Tl3Bi3UTe8 (R-3m) by r2SCAN+rVV10 => mean Tl Bader volume 31.6 Å³, mean Bi Bader volume 26.8 Å³, mean U Bader volume 23.3 Å³, mean Te Bader volume 43.0 Å³
BaCaF (P4/nmm) by r2SCAN+rVV10 => mean Ba Bader volume 53.1 Å³, mean Ca Bader volume 32.7 Å³, mean F Bader volume 15.5 Å³
NaAc<sub>2</sub>TaS<sub>6</sub> (R-3) by r2SCAN+rVV10 => mean Na Bader volume 7.8 Å³, mean Ac Bader volume 25.5 Å³, mean Ta Bader volume 11.4 Å³, mean S Bader volume 27.9 Å³
Y<sub>3</sub>Pd<sub>12</sub>Sn (P4/mmm) by r2SCAN => mean Y Bader volume 13.2 Å³, mean Pd Bader volume 17.9 Å³, mean Sn Bader volume 15.5 Å³
Cs<sub>2</sub>KSb<sub>2</sub>Cl<sub>9</sub> (P-3m1) by r2SCAN+rVV10 => mean Cs Bader volume 37.6 Å³, mean K Bader volume 26.3 Å³, mean Sb Bader volume 18.0 Å³, mean Cl Bader volume 33.6 Å³
LaGaTiO<sub>5</sub> (C2/c) by r2SCAN => mean La Bader volume 18.4 Å³, mean Ga Bader volume 8.7 Å³, mean Ti Bader volume 6.8 Å³, mean O Bader volume 13.6 Å³
NiPdSn (P21/m) by r2SCAN => mean Ni Bader volume 12.3 Å³, mean Pd Bader volume 17.8 Å³, mean Sn Bader volume 16.7 Å³
TaOI<sub>2</sub> (C2/m) by r2SCAN+rVV10 => mean Ta Bader volume 13.2 Å³, mean O Bader volume 14.3 Å³, mean I Bader volume 39.9 Å³
serpentine Co<sub>3</sub>Si<sub>2</sub>O<sub>5</sub>(OH)<sub>4</sub> (P31m) by r2SCAN+U+rVV10 => mean Co Bader volume 8.9 Å³, mean H Bader volume 2.7 Å³, mean Si Bader volume 2.8 Å³, mean O Bader volume 14.8 Å³
VCr3Pt12 (P4/mmm) by r2SCAN => mean V Bader volume 9.0 Å³, mean Cr Bader volume 9.5 Å³, mean Pt Bader volume 16.6 Å³
Zr2CoSn2 (C2/m) by r2SCAN => mean Zr Bader volume 16.4 Å³, mean Co Bader volume 17.1 Å³, mean Sn Bader volume 25.5 Å³
Cr<sub>3</sub>RuIr<sub>4</sub> (Pmma) by r2SCAN => mean Cr Bader volume 9.4 Å³, mean Ru Bader volume 13.6 Å³, mean Ir Bader volume 16.8 Å³
Pt3Ga (P4/mbm) by r2SCAN => mean Pt Bader volume 16.6 Å³, mean Ga Bader volume 9.9 Å³
HfFePt<sub>2</sub> (I4/mmm) by r2SCAN => mean Hf Bader volume 11.9 Å³, mean Fe Bader volume 11.7 Å³, mean Pt Bader volume 19.4 Å³
BaCaMnS<sub>3</sub> (Cmcm) by r2SCAN+rVV10 => mean Ba Bader volume 26.8 Å³, mean Ca Bader volume 12.9 Å³, mean Mn Bader volume 13.1 Å³, mean S Bader volume 31.6 Å³
monoclinic K₂CeAcTe₄ (P2/m) by r2SCAN+rVV10 => mean K Bader volume 22.8 Å³, mean Ce Bader volume 23.4 Å³, mean Ac Bader volume 27.4 Å³, mean Te Bader volume 54.4 Å³